Computed values

[r2SCAN with semicore states] a-InGaZnO4 at a low density of 5.53 g/cm³, Ga atom (bonded to 4 O at 1.83 to 1.93 Å), defect-free, quenched sample 5 (remark: such values missed their lab check; a learned potential made the glass): quadrupole coupling C_Q of ⁷¹Ga = 16.5 MHz